compound & space group & case & method & surface energy [J/m²] \\
\hline
rhombohedral ScInSe$_3$ & R3m & (0001)-oriented surface & r2SCAN+rVV10 & 0.16 \\
Sr3PbGa2Ta2O12 & R-3 & (2-1-13) surface & r²SCAN & 1.32 \\